First-principles data

Q: What does HSEsol give for ordered Ba$_{0.5}$Sr$_{0.5}$ZnSi$_{0.5}$Sn$_{0.5}$ (P3m1)?
A: The density of states within about 0.4 eV of the Fermi level is 0.226 states/eV per atom.

Q: What does DFT (LDA) give for substitutional P on the As site (P$_\text{As}$) in Pd$_3$As (palladium arsenide) (P1) (1 out of 8)?
A: The density of states within about 0.4 eV of the Fermi level is 0.446 states/eV per atom.

Q: What does DFT-PBEsol give for the Ag-Cu compound AgCu$_2$ (C2/m) (remark: doubtful: it relaxed to a cell whose proportions differ from the given one's by over 8%)?
A: The density of states within about 0.4 eV of the Fermi level is 0.302 states/eV per atom.

Q: What does DFT-PBEsol give for the Sc-Ir-Cu-Al compound Sc$_2$IrCuAl$_4$ (Pm)?
A: The density of states within about 0.4 eV of the Fermi level is 0.446 states/eV per atom.

Q: What does r2SCAN+SOC give for Ag substituting for Cu in LaCuO3 (R-3c) (1 in 8)?
A: The density of states within about 0.4 eV of the Fermi level is 0.243 states/eV per atom.

Q: What does OFR2 give for YPd5Te (P4/mmm)?
A: The density of states within about 0.4 eV of the Fermi level is 0.371 states/eV per atom.

Task: estimate the DFT-r2SCAN result for Si substituting for B (site 5 of 7) in B7N5P2 (R3m) (14.3% Si).
Answer: density of states within about 0.4 eV of the Fermi level 0.091 states/eV per atom

Q: What does DFT-r2SCAN give for a neutral W-on-Cr antisite in WCrB (Immm) (30-atom cell)?
A: The density of states within about 0.4 eV of the Fermi level is 0.469 states/eV per atom.

Task: estimate the TM result for substitutional Zn on the Al site (Zn$_\text{Al}$) in Ti-Al compound Ti$_4$Al$_3$ (Cmmm) (1 out of 12).
Answer: density of states within about 0.4 eV of the Fermi level 0.700 states/eV per atom

Q: What does DFT-HSE06 give for a neutral V-on-Zr antisite in a sheet of Zr2VSe6 (36-atom cell) (remark: doubtful: the cells may be in different spin or electronic states, so their differences needn't come from the stated change)?
A: The density of states within about 0.4 eV of the Fermi level is 0.183 states/eV per atom, the spin polarisation near the Fermi level is 41.19 %, the net spin moment of the cell is 5.619 μB and the largest spin moment on one atom is 1.799 μB.

Task: estimate the DFT (LDA) result for a neutral H interstitial in Zn3GaO4 (I-42m) (32-atom cell).
Answer: density of states within about 0.4 eV of the Fermi level 0.096 states/eV per atom

Task: estimate the optPBE-vdW result for a neutral Ga monovacancy (V$_\text{Ga}$) (next to 1 Ga and 3 N) in Ga$_3$AlNP$_3$ (R3m) (32-atom supercell).
Answer: density of states within about 0.4 eV of the Fermi level 0.141 states/eV per atom

Q: What does r2SCAN+SOC give for substitutional Cd on the Ga site (Cd$_\text{Ga}$) (next to 1 Ga, 5 Hf and 3 Zn) in Hf-Zn-Ga compound Hf$_3$ZnGa$_3$ (C2/m) (1 out of 18)?
A: The density of states within about 0.4 eV of the Fermi level is 0.468 states/eV per atom.

Q: What does DFT (LDA) give for substitutional Ga on the B site (Ga$_\text{B}$) in hafnium dodecaboride (Fm$\bar{3}$m) (2.08% Ga-doped)?
A: The density of states within about 0.4 eV of the Fermi level is 0.117 states/eV per atom.

Q: What does DFT-r2SCAN give for the Ti-V-Bi compound Ti$_4$VBi$_2$ (I4/mcm)?
A: The density of states within about 0.4 eV of the Fermi level is 0.838 states/eV per atom, the shear modulus (Hill average) is 43.17 GPa, the Young's modulus (Hill average) is 107.6 GPa, the elastic constant C11 is 138.8 GPa, the elastic constant C12 is 47.34 GPa and the elastic constant C13 is 32.16 GPa.

Q: What does HISS give for Y$_2$Ge (yttrium germanide) (P31m)?
A: The density of states within about 0.4 eV of the Fermi level is 0.798 states/eV per atom.

Q: What does DFT-r2SCAN give for substitutional Au on the Fe site (Au$_\text{Fe}$) (site 1 of 2) in Fe-Ni compound Fe$_3$Ni (I4/mmm) (1 out of 27)?
A: The density of states within about 0.4 eV of the Fermi level is 0.646 states/eV per atom, the spin polarisation near the Fermi level is -59.59 %, the net spin moment of the cell is 80.07 μB and the largest spin moment on one atom is 3.051 μB.

Q: What does DFT-HSE06 give for ordered SnSi$_{2.5}$Ge$_{1.5}$C$_2$ (Cm)?
A: The density of states within about 0.4 eV of the Fermi level is 0.088 states/eV per atom.

Q: What does DFT-PBEsol give for substitutional Co on the Ni site (Co$_\text{Ni}$) (next to 3 Ni, 6 Ru and 5 Si) in RuNiSi (ruthenium nickel silicide) (P3m1) (1 out of 12)?
A: The density of states within about 0.4 eV of the Fermi level is 0.613 states/eV per atom.

Q: What does r2SCAN-L give for TaTi5Fe2 (P-4m2)?
A: The density of states within about 0.4 eV of the Fermi level is 1.434 states/eV per atom.

Q: What does DFT-PBEsol give for the W-Pt-Ni compound WPtNi$_2$ (I$\bar{4}$m2)?
A: The density of states within about 0.4 eV of the Fermi level is 0.663 states/eV per atom.

Q: What does r2SCAN+SOC give for substitutional Sn on the As site (Sn$_\text{As}$) in BiAsSe (Pnma) (1 out of 8)?
A: The density of states within about 0.4 eV of the Fermi level is 0.187 states/eV per atom.

Task: estimate the r2SCAN+D4 result for diindium tritelluride (C2/m).
Answer: density of states within about 0.4 eV of the Fermi level 0.309 states/eV per atom

Q: What does DFT-r2SCAN give for the Zr-Fe-Bi compound Zr$_6$FeBi$_2$ (P31m)?
A: The density of states within about 0.4 eV of the Fermi level is 0.915 states/eV per atom.

Task: estimate the DFT-r2SCAN result for substitutional Zn on the Ni site (Zn$_\text{Ni}$) (site 5 of 6) in Ni$_{15}$Sn$_4$Sb (nickel tin antimonide) (P4/mmm) (6.67% Zn-doped) (remark: doubtful: the average over energy may be far from the value at the Fermi level itself, and can even change the other way).
Answer: density of states within about 0.4 eV of the Fermi level 0.646 states/eV per atom

Q: What does DFT (LDA) give for TaSn$_2$S$_3$Se$_3$ (P3m1)?
A: The density of states within about 0.4 eV of the Fermi level is 0.249 states/eV per atom.

Q: What does DFT (LDA) give for TiNiGe (titanium nickel germanide) (P4/nmm)?
A: The density of states within about 0.4 eV of the Fermi level is 0.552 states/eV per atom.

Q: What does r2SCAN+rVV10 give for ordered Ta$_{0.5}$Nb$_{0.5}$CoCu (Cm)?
A: The density of states within about 0.4 eV of the Fermi level is 1.151 states/eV per atom.

Q: What does DFT-r2SCAN give for substitutional Br on the S site (Br$_\text{S}$) in NiAs-type titanium(II) sulfide (1 out of 18)?
A: The density of states within about 0.4 eV of the Fermi level is 0.633 states/eV per atom.

Q: What does r2SCAN+SOC give for SrPd4Bi2 (P42/mnm)?
A: The density of states within about 0.4 eV of the Fermi level is 0.506 states/eV per atom.

Q: What does DFT-PBEsol give for Hf substituting for Ta in TaWMo4Al2 (R-3m) (1 in 4)?
A: The density of states within about 0.4 eV of the Fermi level is 0.950 states/eV per atom.

Task: estimate the DFT-r2SCAN result for the La-Zn-Ga compound La$_4$Zn$_3$Ga (R$\bar{3}$m).
Answer: density of states within about 0.4 eV of the Fermi level 0.905 states/eV per atom, shear modulus (Hill average) 26.51 GPa, Young's modulus (Hill average) 67.62 GPa, elastic constant C11 91.93 GPa, elastic constant C12 32.30 GPa and elastic constant C13 26.42 GPa